{"compound": "diffusion of the interstitial H along the Σ5 (310)[001] symmetric tilt grain boundary in θ-CuAl2", "method": "PBEsol", "remark": "not checked against measurements", "migration energy along [001] [eV]": 0.03, "migration energy along [1-30] [eV]": 0.48, "migration barrier along the easiest direction, referenced to bulk [eV]": 0.02, "migration barrier in the easiest direction minus the bulk's, plus the segregation energy [eV]": 0.02}
{"compound": "aqueous half-reaction [VO2F(OH)]⁻ + H2O + e⁻ ⇌ [VOF(OH)3]²⁻", "method": "r2SCAN-D4/SMD//B3LYP-D4 with no outer waters and a literature proton hydration energy", "remark": "the same calculation in ωB97M-V/SMD missed its lab check; the method's mean absolute error on like measurements is 0.26 V", "standard half-cell reduction potential versus SHE [V]": -0.97}
{"compound": "H at an interstitial site in a-SnO2", "system": "site average", "method": "DD-PBE0", "remark": "a learned potential made the glass; not checked against measurements; only 4 of 18 sites gave a value; in r2SCAN it would probably ionise first at some sites; a larger cell would probably lower r2SCAN's barrier at some sites", "lowest activation energy for one-step transfer of H from metal to oxygen forming OH, charge -1 [eV]": 0.74}
{"compound": "m-HfO2", "system": "mercury substituting for hafnium, charge -1, spin 1/2, about C1 symmetry, nucleus: Hf with 7 O at 2.05 to 2.26 Å, 2.08 Å from the atom with the most spin", "method": "HSE06", "remark": "the isotropic part lacks core polarization", "isotropic component of the ¹⁷⁷Hf hyperfine tensor [MHz]": -15.6, "dipolar ¹⁷⁷Hf hyperfine coupling constant T (A∥ = a_iso + 2T) [MHz]": 1.26}
{"compound": "amorphous InGaO_x (In/Ga = 2/1)", "system": "O atom (neighbours In at 2.08 Å (which has 5 O), In at 2.09 Å (5 O), In at 2.24 Å (6 O); 2.63 Å from the defect) at an O vacancy (charge +2; the missing O was bonded to 2 In and 1 Ga; nearest metals Ga at 2.1 Å, In at 2.3 Å, In at 2.4 Å, In at 3.4 Å and In at 3.6 Å)", "method": "LAK with a full core hole on r2SCAN geometries", "remark": "such values missed their lab check; a learned potential made the glass", "ΔE_onset (O K-edge XAS, relative to the same atom without the defect) [eV]": -1.04, "defect-induced shift of the same atom's O K-edge absorption centroid [eV]": -0.38}
{"compound": "GaSb", "space_group": "F-43m", "system": "in compression along [111], other stresses relaxed", "method": "r2SCAN", "Young's modulus E in the linear elastic regime [GPa]": 102}
{"compound": "amorphous oxide with a metal composition of In:Ga:Zn = 3:2:1", "system": "O atom (bonded to 2 In and 1 Ga; 2.58 Å from the defect) at interstitial H (charge +1; as a hydroxyl; nearest metals In at 2.6 Å, In at 2.7 Å, In at 2.7 Å, Ga at 2.8 Å and In at 3.0 Å)", "method": "LAK on r2SCAN geometries", "remark": "such values missed their lab check; a learned potential made the glass", "¹⁷O QCC (C_Q) [MHz]": 3.06}
{"compound": "Si(111) surface with all other sites capped by H", "system": "band of the antisymmetric Si-H stretch of SiH3 bonded to Si (one mode per cell) at the reacting site after the step Si2H6(g) → Si2H5* + H* (at two neighbouring top atoms (bare Si and bare Si)), simulation cell of 1.2 nm²", "method": "PBEsol", "remark": "not checked against measurements; the product may have lower forms; rough, from few k-points", "per-cell infrared absorption intensity summed over x and y in the surface plane [km/mol]": 89}
{"compound": "amorphous oxide with a metal composition of In:Ga:Zn = 2:1:3", "system": "O atom (bonded to 1 In and 2 Ga; 3.41 Å from the defect) at an O vacancy holding one H (charge -1; as H on metal; the missing O was bonded to 2 In and 1 Ga; nearest metals In at 1.9 Å, Ga at 1.9 Å, In at 2.4 Å, Zn at 2.6 Å and Zn at 3.3 Å)", "method": "r2SCAN", "remark": "not checked against measurements; a learned potential made the glass; it may ionize in a larger cell; metals trap two of the electrons, and in HSE06 such forms are almost never as stable as charge +1; without the cell's charged background, about 0.2 eV higher per unit of positive charge; with the core hole its sign may differ", "initial-state contribution to the O 1s binding energy shift from the average over O atoms in the defect-free film [eV]": 0.06, "ΔEB(O 1s, initial state) with respect to the same site in the defect-free cell [eV]": -0.01}
{"compound": "ordered Mg0.125Zn0.875Se", "space_group": "F-43m, #216", "system": "lanthanum substituting for zinc, chemically ordered alloy, 4b site, 4 Se neighbors, mean bond length 2.47 Å", "method": "r2SCAN with HSE06 band edges", "remark": "this method missed its lab check", "highest stable charge state [e]": 1, "lowest charge state that is stable [e]": 0.00}
{"compound": "borophosphosilicate glass with a 3:2:14 molar ratio of boron to phosphorus to silicon (model composition Si28B6P4O75)", "system": "reaction P=O + H2 → P(H)-OH of one molecule with one P=O bond, at one 1.46 Å bond picked for a low transition state, with the attacked P bonded to O at 1.46, O at 1.56, O at 1.57 and O at 1.58 Å, and the double bond's O to 1 P, at the transition state", "method": "r2SCAN+rVV10", "remark": "the glass is a bond-switching model; other bonds change too; the highest of 2 saddles", "q_Bader(attacked P) [e]": 3.77, "Bader net atomic charge q(O) of the double-bond oxygen [e]": -1.41, "QTAIM charge of the molecule's attacking H atom [e]": -0.57, "Bader effective charge of the H atom that undergoes transfer [e]": 0.52}
{"compound": "cubic SrTiO3 (Pm-3m) doped with Ta on 12.5% of the Ti sites (2.1×10²¹ cm⁻³)", "system": "periodically doped with neutral impurities, r2SCAN cell parameters from before doping, excluding SOC", "method": "r2SCAN", "remark": "not checked against measurements; forms that distort the whole host were lower", "Fermi velocity relative to that of the undoped band, corrected for supercell zone folding": 1.04, "Fermi-surface spectral weight of the unfolded band [%]": 99, "Ta-projected weight of the band at EF [%]": 6.4, "host band weight on the substitution site before doping (at the Fermi surface) [%]": 12}